Q: What does HISS give for the Mg3RhAl3Si2(10-10) surface [P-62m] (d_slab = 11.6 Å)?
A: The density of states N(E) averaged over approximately EF ± 0.2 eV is 0.263 states/eV per atom.

Q: What does DFT-PBEsol give for Nb(Ti) in TiRh3 [Pm-3m] (1 in every 8 substituted)?
A: The substitution energy is 0.28 eV.